formula & system & method & remark & Fermi contact coupling of 29Si at the atom carrying the most spin, charge state +1 [MHz] \\
\hline
regular Si-Si bond with added 2 H near the interface of SiO2 on Si(001) & 0.2 Å from interface 2 on the amorphous SiO2 side & HSE & one site in one model; the passivant doesn't stay bonded at the defect; the defect moves or rebonds away from this site; this method missed its lab check & -123.4 \\